Relaxed structures from a DFT study of Zn on Si's site near the interface of amorphous SiO2 on amorphous InGaZnO4 (model 2)

They can include metastable forms and reference structures, such as a clean host or a free molecule. Learned potentials proposed many of the starting structures, and made any amorphous part.

A periodic cell (Ga40In40O300Si69Zn41), relaxed in HSE06:
490
Lattice="11 11 0 -11 11 0 0 0 26.7144" pbc="T T T"
In -2.741 5.558 0.019
In -0.062 20.041 0.009
O -7.486 9.07 0.101
O -3.985 12.29 0.07
O 6.847 12.31 0.135
In -2.647 16.622 0.053
Zn -2.001 12.142 0.189
Zn 8.886 12.081 0.207
O -3.759 14.813 0.503
Zn -0.383 3.404 0.603
Zn -0.317 14.516 0.624
O 7.143 14.816 0.558
Zn 5.607 10.951 0.675
O 6.81 6.816 0.767
O -4.199 6.881 0.772
O -0.631 7.583 0.783
O -4.215 9.425 0.93
Zn -5.187 11.082 0.865
O 6.683 9.353 1.02
O -1.304 10.532 0.99
O 9.693 10.52 0.965
Zn 2.772 7.537 1.097
Ga -8.499 10.528 1.075
Ga 2.631 10.72 1.062
Zn 2.666 18.582 1.208
O -1.259 18.827 1.274
O 1.76 9.157 1.569
O -1.6 2.324 1.716
Zn 2.229 2.637 1.679
O 4.077 6.345 1.715
O -1.513 13.384 1.737
O 3.995 17.294 1.709
O -6.801 11.011 1.776
Zn 2.297 13.624 1.757
O 1.444 20.177 1.805
O 0.813 4.131 2.041
O -1.996 5.342 2.035
O 4.223 11.175 1.987
O 0.95 15.099 2.024
O -0.934 8.063 2.141
O -9.418 11.881 2.097
O 1.575 11.899 2.1
O -1.928 16.289 2.057
In 8.482 9.234 2.247
Zn -0.144 6.143 2.252
Zn -0.268 17.552 2.283
Zn -0.5 0.751 2.421
In -2.608 9.344 2.359
Zn -0.474 11.787 2.449
In -3.119 3.409 2.634
In -5.244 6.675 2.603
In 5.819 6.719 2.633
In -3.098 14.418 2.601
O 1.592 6.84 2.756
O -7.565 14.384 2.914
O 1.512 17.84 2.916
O 3.481 14.37 3.003
In 2.955 5.332 3.223
In 2.889 16.308 3.222
O -4.431 13.056 3.397
O 7.537 7.645 3.487
O -3.529 7.673 3.49
Ga 1.647 8.601 3.464
Ga -6.441 10.279 3.458
Ga 4.583 10.293 3.545
O 8.942 10.812 3.529
O -2.105 10.94 3.54
O 6.596 13.049 3.488
Ga 1.638 19.592 3.624
O -4.221 5.107 3.655
O -7.466 8.78 3.729
O 3.537 8.783 3.743
O -4.214 16.085 3.652
Ga -2.475 6.028 3.763
O -4.637 10.218 3.76
Ga -2.46 16.963 3.808
In 0.11 3.641 3.946
O 6.371 10.181 3.874
Zn -6.253 13.442 3.947
In 0.103 14.664 3.859
Zn 4.774 13.392 4.032
O 0.18 1.647 4.229
Zn -9.098 11.791 4.165
O 0.173 12.676 4.225
Zn 1.915 11.83 4.28
O -1.868 3.969 4.366
O 4.485 6.303 4.428
O -0.825 6.467 4.407
Ga 7.377 11.665 4.435
O -1.844 15.044 4.388
O 4.459 17.297 4.428
O -0.871 17.666 4.387
O 0.925 9.992 4.487
O -7.162 11.653 4.463
Ga -3.697 11.726 4.474
O 3.844 11.635 4.593
O 0.923 21.012 4.606
O 1.613 4.669 5.087
Zn 10.094 11.095 5.147
Zn -0.933 11.152 5.132
O 1.55 15.69 5.104
Zn -4.147 8.7 5.158
Zn 6.91 8.684 5.164
Ga -5.237 16.158 5.329
Ga 5.75 16.157 5.331
Ga -7.282 7.751 5.467
O 1.763 7.776 5.476
Ga 3.695 7.759 5.452
O -6.43 14.689 5.531
O 1.789 18.799 5.537
O 4.558 14.696 5.586
O 8.63 12.315 5.672
O -2.398 12.366 5.682
O -5.98 9.048 5.982
O 5.031 9.014 5.999
In 0.265 6.353 6.147
O -2.682 9.57 6.092
O 8.357 9.556 6.116
Ga 2.777 14.659 6.149
In 0.262 17.364 6.123
Ga 2.81 3.644 6.154
O -4.372 6.733 6.161
O 6.636 6.732 6.159
O -4.851 11.973 6.245
O 6.177 11.966 6.329
O -8.571 12.827 6.339
O 2.319 12.87 6.275
In -2 3.237 6.389
O -3.961 4.229 6.421
Ga 1.109 9.469 6.364
In -1.986 14.263 6.412
O -3.955 15.231 6.423
In -6.751 11.143 6.511
Ga 1.104 20.499 6.46
In 4.337 11.047 6.562
O 0.036 10.975 6.835
O -10.977 10.995 6.915
O 3.916 6.712 7.026
O 3.936 17.719 7.045
O -1.465 5.3 7.124
O -1.449 16.325 7.09
O 2.683 9.869 7.24
O -0.103 3.042 7.322
Ga -3.272 5.792 7.336
O -8.301 9.899 7.272
Zn -3.15 11.391 7.303
Zn 7.864 11.386 7.311
Zn -4.831 13.695 7.295
Zn 6.163 13.697 7.301
Ga -3.26 16.806 7.337
Ga 0.905 1.513 7.403
O -0.124 8.337 7.415
Ga 0.876 12.503 7.394
O -0.16 14.017 7.418
Zn 5.521 7.738 7.509
Zn -5.459 7.756 7.506
O -0.112 19.344 7.457
Ga -1.946 8.837 7.569
Ga -1.933 19.84 7.603
O 2.84 4.147 7.905
O 2.814 15.142 7.911
O -2.966 13.28 8.149
O 8.066 13.294 8.146
O 1.04 6.097 8.18
O 1.05 17.109 8.184
O -2.784 7.402 8.347
Ga 2.948 5.979 8.375
Ga 2.953 16.976 8.378
O -2.777 18.399 8.358
Zn -0.097 4.524 8.595
O -6.589 11.634 8.6
O 4.363 11.627 8.616
Zn -0.058 15.537 8.625
O -2.621 10.121 8.775
O 8.37 10.119 8.801
Zn -7.684 13.527 8.889
Zn 3.305 13.515 8.875
O -5.601 14.085 9.016
O 5.401 14.075 9.031
O -3.831 5.275 9.083
O -5.578 8.749 9.071
O 5.398 8.758 9.063
O -9.371 12.49 9.097
O 1.62 12.462 9.078
O -3.823 16.27 9.075
Ga 0.636 7.837 9.216
In -7.445 9.72 9.174
In 3.504 9.707 9.17
Ga 0.649 18.835 9.243
O 2.54 7.746 9.546
O 2.555 18.762 9.56
Ga -2.406 2.71 9.832
O 4.164 5.789 9.81
Ga -2.307 6.2 9.825
Ga -2.407 13.712 9.823
O 4.153 16.776 9.822
Ga -2.307 17.2 9.832
Ga -5.36 15.671 9.923
Ga 5.637 15.667 9.929
O 0.488 9.591 10.028
Zn -1.184 10.581 10.032
O -1.516 4.401 10.141
Zn 9.811 10.586 10.051
O -1.521 15.403 10.139
O 0.475 20.582 10.068
O -1.053 1.52 10.204
O -0.7 7.106 10.234
O -1.061 12.515 10.196
O -0.692 18.089 10.246
In -3.969 8.977 10.299
In 7.011 8.98 10.299
In -5.719 12.367 10.413
In 5.26 12.36 10.417
Ga 0.672 12.996 10.529
Ga 0.677 1.997 10.555
O 1.037 3.791 10.919
O 3.674 13.64 10.854
O -7.298 13.65 10.864
O 1.03 14.796 10.889
Ga 3.674 7.08 11.143
O -7.531 10.565 11.062
O 3.453 10.556 11.058
O -3.653 13.172 11.11
O 7.347 13.167 11.114
Ga 3.67 18.087 11.148
O -3.146 7.148 11.186
O -3.149 18.155 11.182
O -4.91 10.654 11.288
O 6.076 10.655 11.291
O -2.295 9.748 11.524
O 8.693 9.749 11.536
Ga 2.736 3.895 11.701
In 1.539 10.106 11.741
Ga 2.73 14.907 11.682
O -5.083 15.768 11.75
In -9.445 10.114 11.755
O 5.908 15.762 11.758
Zn -0.434 4.67 11.931
O -5.731 7.872 11.888
O 5.266 7.875 11.882
Zn -0.429 15.69 11.918
O 0.915 1.101 12.13
O 0.902 12.097 12.105
O 2.987 5.672 12.248
O 2.971 16.68 12.246
In -1.371 7.956 12.253
O 2.669 8.253 12.276
In -1.369 18.966 12.252
O 2.68 19.264 12.293
In -3.384 11.415 12.432
In 7.601 11.411 12.441
In 4.355 9.64 12.749
Zn -4.091 14.406 12.681
Zn 6.906 14.4 12.683
O -0.254 6.314 12.837
In -4.336 6.434 12.775
In -6.629 9.644 12.754
O -0.254 17.325 12.844
In -4.335 17.44 12.772
Zn 1.436 7.038 13.175
Zn 1.429 18.066 13.199
O 0.273 9.069 13.288
O 0.289 20.065 13.313
O 2.616 3.422 13.474
O -4.807 12.834 13.485
O 6.177 12.834 13.488
O 2.603 14.426 13.454
O -0.669 3.439 13.63
O -2.928 4.719 13.563
O -0.682 14.459 13.607
O -2.944 15.732 13.578
O -2.858 7.579 13.841
O -8.576 10.487 13.807
O 2.412 10.475 13.793
O -2.864 18.596 13.831
In 0.966 2.114 13.913
O 8.928 11.648 13.885
O -2.073 11.657 13.889
In 0.939 13.121 13.872
O -5.425 10.48 14.171
O 5.563 10.477 14.161
In 3.47 5.102 14.272
In 3.453 16.104 14.265
O -5.731 6.227 14.418
O 5.271 6.245 14.415
Si 1.106 9.853 14.476
Si 1.121 20.86 14.494
Si -1.839 4.064 14.594
Si -1.834 15.087 14.592
Si -5.388 11.988 14.745
Si 5.592 11.982 14.744
O -10.851 11.068 15.01
O 0.142 11.061 15.002
O 2.161 6.506 15.072
O 2.165 17.517 15.09
Si -1.494 10.941 15.175
Si 9.511 10.942 15.173
O 4.14 12.538 15.211
O -6.832 12.557 15.218
O -2.707 2.988 15.445
Si -2.844 8.075 15.38
O -2.001 9.437 15.39
O 9.016 9.434 15.393
Si -2.859 19.094 15.368
O -2.675 14.005 15.463
O -6.977 8.241 15.622
O 4.001 8.251 15.606
Si -5.71 7.238 15.718
Si 5.284 7.27 15.705
O 1.405 8.906 15.741
O 1.621 13.474 15.711
O 1.664 2.464 15.755
O -1.153 4.968 15.773
O -4.41 8.149 15.815
O 6.572 8.2 15.786
O -1.132 16.004 15.754
O 1.432 19.922 15.765
Si 2.502 7.772 16.04
O -4.409 12.133 16.039
O 6.571 12.12 16.04
O 3.902 4.011 16.149
Si -7.805 13.436 16.133
Si 3.15 13.424 16.101
O 3.876 14.988 16.133
Si 2.519 18.779 16.063
O -2.191 7.159 16.517
O -1.837 11.745 16.523
O 9.157 11.745 16.518
Si -3.026 12.829 16.504
Si 7.957 12.818 16.498
O -2.248 18.156 16.508
O -5.924 6.218 16.956
O 5.092 6.258 16.953
Si -1.609 5.783 17.098
Si -1.591 16.814 17.081
Si 4.676 4.774 17.418
Si 4.645 15.735 17.413
O 2.533 7.513 17.615
O 3.14 12.965 17.633
O 2.561 18.526 17.64
O -7.753 12.993 17.671
O -5.038 14.946 17.828
O 5.921 14.897 17.836
O -2.728 5.001 17.964
O -3.068 13.377 18.02
O 7.926 13.371 18.011
O -2.659 15.996 17.973
O -0.427 6.15 18.138
O -0.416 17.248 18.105
O 0.699 11.792 18.332
O -10.163 11.813 18.364
Si -3.619 3.787 18.532
Si -3.584 14.807 18.531
O 3.669 4.85 18.649
O 3.621 15.797 18.631
Si 1.956 12.793 18.711
Si -8.898 12.785 18.782
Si 2.572 7.928 19.175
O -1.152 9.751 19.165
O 1.319 14.202 19.177
Si 2.616 18.894 19.212
O -1.07 20.835 19.177
O 1.478 3.185 19.283
O 2.962 9.473 19.41
Si -0.076 0.094 19.503
O -7.944 9.418 19.494
Si -0.193 11.046 19.477
Si -0.132 6.528 19.692
Si -0.141 17.582 19.674
O 1.141 7.51 19.769
O 1.172 18.504 19.794
O -8.032 12.055 19.941
O 2.82 12.115 19.899
O 3.67 7.079 19.983
O 3.685 17.99 20
O -3.695 3.791 20.138
Si 3.812 5.488 20.137
O -3.665 14.838 20.136
Si 3.755 16.394 20.138
O -0.981 1.196 20.29
O -1.143 12.11 20.264
O -1.308 7.41 20.384
Si 2.505 10.638 20.448
O 0.047 16.155 20.438
O -1.285 18.495 20.379
O 0.136 5.132 20.485
Si -1.727 8.967 20.508
O 0.912 10.514 20.546
Si -8.401 10.596 20.516
Si -1.665 20.063 20.515
O -9.998 10.513 20.57
Si 1.17 14.993 20.582
Si 1.294 4.006 20.664
O 5.259 5.266 20.736
O -3.322 9.005 20.84
O 7.738 9.142 20.809
O 5.166 16.088 20.777
O 2.664 4.803 21.029
O 2.557 15.732 20.977
Si 6.424 15.319 21.392
Si -4.528 15.436 21.369
O -1.223 9.957 21.743
Si -1.667 11.559 21.704
Si 9.449 11.664 21.72
O 0.887 13.862 21.699
O 1.045 2.902 21.808
O 9.84 10.044 21.762
O -3.283 11.481 21.805
O 7.828 11.633 21.764
O 3.138 10.57 21.898
O 5.661 10.051 21.974
Si 7.256 10.118 22.037
O -7.832 10.504 21.997
Si -3.799 9.945 22.103
O -5.391 9.798 22.167
O -5.165 14.244 22.243
O -3.676 16.457 22.245
O -3.757 5.376 22.26
O 5.837 14.077 22.252
O -0.946 1.588 22.888
Si 4.411 10.532 22.855
O -1.038 12.5 22.851
Si -6.563 10.56 22.966
Si 0.371 13.267 23.096
Si 0.469 2.33 23.197
O -5.998 12.019 23.332
O -2.313 18.467 23.323
O -2.242 7.314 23.366
O -1.394 16.09 23.384
O -1.544 4.848 23.486
Si -2.848 5.809 23.523
O 4.816 11.954 23.52
Si -2.78 16.926 23.498
O -3.239 9.636 23.595
O 7.746 9.799 23.559
Si 5.261 13.506 23.633
Si -5.658 13.561 23.6
O 3.994 9.421 23.934
O -9.652 12.238 24.026
O 1.298 12.237 23.959
O 3.914 14.288 24.15
O 0.383 14.481 24.143
O 0.492 3.558 24.23
O -7.031 14.199 24.211
Si -2.181 8.629 24.31
Si 8.733 8.742 24.319
O -7.023 9.871 24.337
O 0.95 16.99 24.263
O 0.613 6.198 24.367
Si -0.316 4.926 24.528
Si -0.242 15.915 24.468
O -0.768 9.262 24.683
O -4.489 13.78 24.717
O 6.399 13.746 24.768
O 3.222 18.345 24.773
O -0.827 20.206 24.81
O -3.624 5.651 24.903
O -3.474 16.667 24.902
Zn 2.26 6.187 25.152
Si -6.977 8.634 25.358
Si 2.064 17.377 25.367
O -5.413 8.253 25.502
Si 3.976 8.949 25.459
Si 1.153 1.216 25.645
Si 1.125 12.345 25.579
O 5.352 8.142 25.717
O 7.975 8.326 25.706
Si 3.424 14.505 25.671
O 2.755 7.939 25.839
O -2.818 8.227 25.777
Si -7.477 14.338 25.766
O 2.78 15.967 25.872
O -0.778 15.901 26.017
O -0.889 4.804 26.077
O 3.001 4.78 26.111
O -0.299 12.867 26.125
O -0.268 1.774 26.164
O -9.54 10.738 26.229
O 1.446 10.892 26.218
O 2.283 13.409 26.196
O -8.641 13.236 26.276
Si -4.595 13.75 26.336
O 3.984 10.231 26.432
Si 6.275 13.776 26.39
Si -4.221 8.206 26.553
Si 6.674 8.17 26.61
In 0 9.358 26.569
O 1.31 18.155 26.562
O -6.192 13.83 26.67
O 4.676 14.105 26.653

A periodic cell (Ga40In40O300Si69Zn41, charge -1, net moment 1 μB), relaxed in HSE06:
490
Lattice="11 11 0 -11 11 0 0 0 26.7144" pbc="T T T"
In -2.827 5.506 0.032
O 0.562 7.12 0.135
O -7.468 9.023 0.132
O -4.017 12.344 0.052
In -2.589 16.697 0.127
Zn -2.03 12.258 0.16
O 6.747 12.288 0.171
Zn 8.742 12.074 0.332
Zn -0.446 3.326 0.512
In -0.231 9.142 0.465
O -3.781 14.871 0.523
Zn 5.473 10.937 0.636
Zn -0.279 14.55 0.642
O 7.145 14.79 0.596
O 6.798 6.831 0.796
O -4.291 6.853 0.77
Zn -5.278 11.133 0.757
O -4.323 9.466 0.863
O 6.592 9.367 1.042
O 9.63 10.51 0.985
O -1.49 10.646 1.016
Ga 2.498 10.573 1.031
Ga -8.534 10.491 1.068
Zn 2.612 18.554 1.223
O -1.367 18.789 1.185
Zn 2.252 2.626 1.631
O 1.551 9.091 1.628
O -1.658 2.371 1.737
Zn 0.11 5.987 1.653
O 3.999 6.376 1.688
O -6.843 11.031 1.746
O -1.529 13.459 1.743
O 3.918 17.256 1.708
Zn 2.292 13.554 1.803
O 1.391 20.156 1.801
O 0.799 4.07 1.899
O 4.089 10.999 1.942
O -1.873 5.502 1.997
O -9.44 11.875 2.046
O -1.311 8.194 2.121
O 1.496 11.847 2.086
O 0.97 15.071 2.06
O -1.931 16.321 2.118
In 8.402 9.242 2.26
Zn -0.336 17.624 2.328
Zn -0.546 0.766 2.431
In -2.855 9.587 2.419
Zn -0.547 11.863 2.482
In -5.302 6.596 2.611
In 5.75 6.73 2.647
In -3.116 14.46 2.634
In -3.056 3.567 2.833
O 1.455 17.831 2.936
O 3.333 3.439 2.951
O 1.255 6.694 3.073
O 3.432 14.325 3.069
In 2.884 5.428 3.206
In 2.851 16.28 3.236
Ga -1.991 6.894 3.305
O -3.696 7.771 3.43
Ga 1.614 8.5 3.436
Ga -6.448 10.3 3.433
O -4.473 13.141 3.446
O -4.481 4.948 3.535
O 7.491 7.665 3.486
Ga 4.533 10.245 3.55
O 8.922 10.801 3.542
O 6.632 13.062 3.492
O -2.14 11.106 3.587
Ga 1.624 19.583 3.633
O -7.485 8.807 3.71
O -4.638 10.315 3.72
O -4.235 16.115 3.676
O 3.488 8.731 3.764
In 0.21 3.609 3.865
O 6.336 10.189 3.853
In 0.105 14.663 3.895
Ga -2.499 16.993 3.864
Zn 4.824 13.434 4.036
Zn -6.312 13.503 3.952
Zn -9.102 11.739 4.094
Zn 1.89 11.708 4.144
O 0.205 1.615 4.201
O 0.215 12.681 4.278
O -1.685 3.947 4.417
O 4.46 6.31 4.412
O -7.181 11.674 4.438
Ga 7.351 11.673 4.45
O -1.84 15.069 4.426
O -0.921 17.729 4.432
O 0.923 9.93 4.488
O 3.805 11.638 4.538
Ga -3.742 11.824 4.545
O 4.391 17.293 4.451
O 0.907 21.004 4.602
O -1.247 6.979 4.915
O 1.564 4.654 5.142
O 1.546 15.682 5.148
Zn -4.151 8.649 5.19
Zn 6.868 8.717 5.172
Zn 10.088 11.106 5.154
Zn -0.948 11.189 5.164
Ga 5.788 16.14 5.263
Ga -5.269 16.18 5.358
Ga -7.287 7.758 5.47
Ga 3.676 7.766 5.486
O 1.774 18.806 5.54
O 1.781 7.753 5.596
O -6.458 14.712 5.558
O 4.586 14.691 5.641
O 8.624 12.305 5.687
O -2.406 12.414 5.745
O 4.997 9.041 6.006
O -5.991 9.072 5.961
In 0.228 6.356 6.144
O -2.753 9.642 6.112
O 8.32 9.562 6.135
In 0.25 17.374 6.146
Ga 2.784 3.653 6.193
O -4.428 6.726 6.16
O 6.644 6.751 6.155
O -4.875 12.007 6.249
Ga 2.807 14.667 6.189
O -3.892 4.228 6.348
O 6.146 11.98 6.309
In -1.929 3.229 6.394
Ga 1.11 9.454 6.366
O -8.528 12.821 6.412
O 2.453 12.861 6.433
O -3.97 15.253 6.443
In -6.78 11.171 6.505
In 4.248 11.157 6.549
In -1.974 14.291 6.462
Ga 1.1 20.494 6.46
O 0.05 10.99 6.83
O -10.972 10.988 6.917
O 3.974 6.668 7.03
O -1.454 16.331 7.122
O 3.887 17.789 7.082
O -1.421 5.25 7.217
Ga -3.22 5.805 7.242
O -8.311 9.911 7.281
O 2.669 9.91 7.263
Zn -3.161 11.399 7.328
Zn 7.828 11.399 7.316
Zn -4.834 13.717 7.316
Zn 6.172 13.748 7.251
Ga 0.934 1.477 7.449
O -0.079 2.992 7.414
Ga 0.911 12.491 7.416
O -0.124 14.014 7.437
Ga -3.272 16.821 7.353
Zn -5.462 7.741 7.514
Zn 5.527 7.776 7.505
O -0.117 8.384 7.471
Ga -1.939 8.841 7.517
O -0.125 19.349 7.469
Ga -1.947 19.851 7.61
O 2.83 4.149 7.946
O 2.796 15.172 7.951
O 8.062 13.29 8.148
O 1.058 6.115 8.2
O -2.973 13.296 8.182
O 1.038 17.127 8.21
O -2.774 7.408 8.293
Ga 2.958 5.992 8.381
Ga 2.947 17 8.404
O -2.778 18.404 8.378
Zn -0.055 4.523 8.625
O -6.568 11.625 8.609
O 4.39 11.632 8.635
Zn -0.006 15.52 8.658
O -2.608 10.114 8.78
O 8.362 10.126 8.816
Zn -7.683 13.52 8.907
Zn 3.307 13.509 8.87
O -3.824 5.29 9.018
O -5.603 14.088 9.04
O 5.409 14.098 9
O -5.568 8.741 9.078
O 5.403 8.748 9.085
O -9.345 12.438 9.148
O 1.622 12.441 9.119
O -3.814 16.268 9.096
Ga 0.639 7.837 9.216
In -7.429 9.714 9.171
In 3.522 9.725 9.169
Ga 0.643 18.843 9.256
O 2.558 7.762 9.56
O 2.55 18.772 9.588
Ga -2.395 2.711 9.824
O 4.171 5.793 9.826
Ga -2.31 6.196 9.772
Ga -2.399 13.72 9.847
O 4.168 16.794 9.833
Ga -2.295 17.197 9.843
Ga -5.357 15.676 9.941
Ga 5.663 15.69 9.893
Zn -1.166 10.575 10.021
O 0.484 9.57 10.078
Zn 9.805 10.589 10.062
O 0.466 20.583 10.089
O -1.052 1.517 10.235
O -1.531 4.396 10.175
O -0.701 7.087 10.228
O -1.065 12.511 10.227
O -1.506 15.403 10.161
In -3.933 8.993 10.266
In 7.016 8.979 10.311
O -0.687 18.091 10.269
In -5.715 12.359 10.424
In 5.31 12.389 10.391
Ga 0.681 1.988 10.576
Ga 0.671 12.983 10.556
O 1.04 3.785 10.929
O -7.293 13.642 10.89
O 3.703 13.64 10.853
O 1.038 14.786 10.905
Ga 3.681 7.094 11.145
O -7.514 10.551 11.07
O 3.452 10.55 11.068
O -3.646 13.177 11.129
O 7.354 13.158 11.116
O -3.144 7.154 11.151
O -3.135 18.15 11.2
Ga 3.678 18.084 11.163
O -4.888 10.649 11.292
O 6.077 10.663 11.3
O -2.272 9.746 11.53
O 8.693 9.745 11.553
Ga 2.739 3.897 11.709
Ga 2.748 14.891 11.683
O 5.948 15.763 11.729
In -9.431 10.112 11.759
In 1.552 10.097 11.762
O -5.077 15.768 11.773
Zn -0.449 4.668 11.928
O -5.733 7.86 11.917
O 5.284 7.877 11.891
Zn -0.42 15.683 11.934
O 0.901 12.086 12.132
O 0.928 1.098 12.156
In -1.353 7.941 12.219
O 2.996 5.675 12.254
O 2.693 8.253 12.306
O 2.982 16.665 12.257
In -1.354 18.965 12.26
O 2.683 19.256 12.312
In -3.349 11.414 12.42
In 7.606 11.407 12.454
In 4.383 9.656 12.736
Zn -4.087 14.401 12.696
Zn 6.922 14.402 12.675
O -0.242 6.308 12.842
In -4.32 6.435 12.752
In -6.612 9.636 12.76
In -4.322 17.444 12.782
O -0.246 17.315 12.865
Zn 1.441 7.044 13.186
Zn 1.443 18.043 13.198
O 0.291 9.049 13.319
O 0.293 20.068 13.318
O 2.627 3.432 13.49
O -4.773 12.815 13.497
O 6.199 12.846 13.518
O 2.622 14.402 13.459
O -2.91 4.705 13.581
O -0.666 14.442 13.627
O -2.933 15.715 13.603
O -0.649 3.427 13.652
O -2.84 7.565 13.829
O -8.561 10.48 13.819
O 2.422 10.482 13.815
In 0.991 2.114 13.935
O -2.071 11.644 13.912
O 8.925 11.62 13.914
In 0.96 13.105 13.894
O -2.841 18.584 13.855
O -5.417 10.462 14.191
O 5.592 10.476 14.164
In 3.491 5.117 14.267
In 3.473 16.075 14.269
O -5.709 6.188 14.419
O 5.291 6.256 14.431
Si 1.122 9.845 14.496
Si 1.135 20.849 14.498
Si -1.822 4.05 14.61
Si -1.821 15.066 14.609
Si -5.365 11.971 14.75
Si 5.617 11.975 14.76
O 0.148 11.046 15.024
O -10.833 11.057 15.031
O 2.184 6.511 15.091
O 2.179 17.483 15.095
Si -1.486 10.921 15.189
Si 9.53 10.924 15.196
O 4.161 12.509 15.242
O -6.808 12.558 15.202
Si -2.829 8.052 15.369
O -1.992 9.416 15.402
O 9.053 9.412 15.432
Si -2.831 19.078 15.391
O -2.687 2.977 15.47
O -2.657 13.987 15.49
O -6.96 8.207 15.621
O 4.03 8.254 15.643
Si -5.693 7.204 15.712
Si 5.313 7.272 15.725
O 1.643 13.45 15.737
O 1.702 2.457 15.78
O -1.133 4.948 15.798
O -4.394 8.118 15.808
O 6.602 8.201 15.81
O 1.433 8.911 15.771
O -1.116 15.98 15.772
O 1.45 19.896 15.759
O 3.947 4.017 16.142
Si 2.527 7.774 16.059
O -4.401 12.118 16.059
O 6.592 12.105 16.063
Si -7.761 13.443 16.129
Si 3.169 13.391 16.132
Si 2.534 18.751 16.056
O 3.896 14.953 16.152
O -2.18 7.139 16.515
O -1.831 11.716 16.545
O 9.179 11.732 16.542
Si -3.015 12.807 16.523
Si 7.978 12.804 16.517
O -2.233 18.131 16.534
O -5.904 6.191 16.96
O 5.137 6.253 16.971
Si -1.598 5.771 17.112
Si -1.571 16.787 17.099
Si 4.708 4.769 17.424
Si 4.656 15.713 17.425
O 2.555 7.508 17.637
O 2.572 18.495 17.635
O 3.156 12.92 17.666
O -7.659 13.009 17.67
O -5.017 14.938 17.864
O 5.927 14.882 17.883
O -2.719 4.992 17.981
O -3.056 13.353 18.042
O 7.941 13.36 18.031
O -2.631 15.97 18.004
O -0.384 17.209 18.115
O -0.429 6.151 18.166
O -10.013 11.747 18.347
O 0.729 11.742 18.395
Si -3.602 3.774 18.555
O 3.683 4.851 18.642
Si -3.562 14.784 18.56
O 3.61 15.784 18.625
Si 1.991 12.745 18.761
Si -8.786 12.756 18.785
O -0.916 20.786 19.137
Si 2.605 7.903 19.198
O 1.349 14.152 19.223
Si 2.64 18.87 19.202
O 1.547 3.126 19.312
O -1.126 9.703 19.253
O -7.899 9.39 19.465
O 2.986 9.447 19.459
Si -0.163 11.003 19.54
Si -10.941 11.053 19.486
Si -0.096 6.487 19.719
Si -0.107 17.548 19.68
O 1.179 7.469 19.797
O 1.2 18.481 19.8
O -7.902 12.026 19.933
O 3.711 7.06 20
O 2.859 12.073 19.958
O 3.703 17.971 20.001
Si 3.847 5.467 20.137
Si 3.765 16.374 20.131
O -0.86 1.176 20.218
O -3.66 3.78 20.165
O -3.629 14.802 20.17
O -1.122 12.063 20.324
O -1.256 18.469 20.37
Si -1.602 20.048 20.45
O 0.177 5.075 20.477
O -1.245 7.364 20.47
Si -8.288 10.572 20.51
Si 2.539 10.598 20.514
O 0.082 16.127 20.456
Si -1.666 8.918 20.608
O -9.887 10.523 20.609
O 0.946 10.482 20.611
Si 1.201 14.96 20.618
Si 1.349 3.966 20.68
O 7.791 9.176 20.653
O 5.189 16.068 20.733
O -5.699 16.234 20.715
O 2.708 4.777 21.031
O -3.246 8.932 21.011
O 2.588 15.707 20.996
Si 6.437 15.329 21.394
Si -4.527 15.381 21.391
O 7.896 11.679 21.579
Si 9.512 11.661 21.626
O 9.876 10.035 21.697
O 5.688 10.217 21.708
O 0.926 13.832 21.741
O 1.103 2.88 21.84
O -1.141 9.925 21.829
Si 7.284 10.185 21.843
Si -1.613 11.525 21.778
O -3.223 11.415 21.935
O -7.651 10.444 21.956
O 3.147 10.488 21.983
O -3.777 5.429 22.248
O -5.207 14.178 22.221
Si -3.676 9.875 22.288
O 5.847 14.13 22.3
O -3.718 16.37 22.335
O -5.253 9.697 22.444
O -0.925 1.556 22.828
Si 4.541 10.56 22.775
O -1.003 12.49 22.906
Si -6.495 10.519 23.054
Si 0.481 2.278 23.195
Si 0.405 13.264 23.153
O -2.449 18.488 23.289
O 7.705 9.861 23.38
O -5.956 11.988 23.423
O -1.402 16.145 23.413
O -1.672 4.671 23.537
O -2.19 7.209 23.477
O 4.864 11.98 23.464
Si -2.813 16.933 23.544
Si -2.894 5.728 23.561
Si -5.674 13.558 23.62
Si 5.26 13.532 23.666
O -2.999 9.609 23.755
O 4.458 9.397 23.875
O 0.549 6.056 24.024
O -9.661 12.17 24.02
O 1.299 12.221 24.028
O 0.384 14.51 24.149
O -7.06 14.18 24.209
O 3.885 14.256 24.192
O 0.953 17.009 24.248
O 0.431 3.465 24.267
Si 8.575 8.788 24.255
O -7.088 9.858 24.386
Si -0.355 4.855 24.471
Si -2.09 8.476 24.466
Si -0.241 15.941 24.481
O -4.507 13.865 24.72
Zn 0.953 7.666 24.766
O 6.374 13.758 24.822
O 3.25 18.295 24.805
O -0.996 20.187 24.825
O -3.714 5.629 24.917
O -0.593 8.875 24.955
O -3.445 16.72 24.983
Si 3.967 8.99 25.342
O 2.725 7.971 25.39
O -5.383 8.257 25.448
Si -6.971 8.599 25.383
Si 2.051 17.362 25.379
Si 1.129 1.161 25.64
O 7.655 8.482 25.564
Si 1.082 12.272 25.654
Si 3.375 14.467 25.713
Si -7.518 14.324 25.761
O -2.775 8.135 25.918
O 2.707 15.925 25.889
O 5.095 7.984 25.984
O -0.758 15.928 26.035
O -0.88 4.874 26.061
O -0.322 12.913 26.128
O -0.295 1.695 26.167
O 2.924 4.731 26.155
O -9.572 10.671 26.209
O -8.649 13.178 26.247
O 2.265 13.343 26.248
O 3.873 10.289 26.277
O 1.273 10.805 26.28
Si -4.612 13.816 26.345
Si 6.233 13.781 26.448
O 1.28 18.172 26.541
Zn 3.402 6.488 26.597
Si -4.261 8.187 26.582
Si 6.554 8.174 26.654
O -6.214 13.843 26.667
O 4.637 14.12 26.701
In -0.128 20.047 26.702
